CdCs2Hg2STe3 in C2/m, #12 | hybrid DFT (HSE06) | theoretical least direct gap: 2.19 eV | theoretical band gap with spin-orbit coupling: 1.99 eV
Ag4Li2Te3 in P-3m1, #164 | r2SCAN+D4 | formation energy: -0.42 eV/atom